First-principles data

DFT (r2SCAN) gives an O atom (bonded to 2 Ga and 1 Zn; 3.00 Å from the defect) at an O vacancy (charge +2; the missing O was bonded to 1 In and 2 Ga; nearest metals Ga at 2.4 Å, Zn at 2.7 Å, Ga at 2.7 Å, In at 2.8 Å and Zn at 2.8 Å) in InGaZnO4 (amorphous, quench rate = 3 K/ps) (remark: such values missed their lab check; a learned potential made the glass) a quadrupole coupling C_Q of ¹⁷O of 5.27 MHz and a field-gradient asymmetry η of 0.80. DFT (r2SCAN) predicts that an O atom (bonded to 3 In and 1 Zn; 3.95 Å from the defect) at interstitial H (charge -1; as a hydroxyl; nearest metals Zn at 2.3 Å, In at 2.5 Å, Ga at 2.6 Å, In at 2.8 Å and In at 3.4 Å) in non-crystalline In–Ga–Zn oxide with [In]:[Ga]:[Zn] = 3:2:1 (remark: such values missed their lab check; a learned potential made the glass; it may ionize in a larger cell; metals trap two of the electrons, and in HSE06 such forms are almost never as stable as charge +1) has a quadrupole coupling C_Q of ¹⁷O of -1.97 MHz and a field-gradient asymmetry η of 0.67.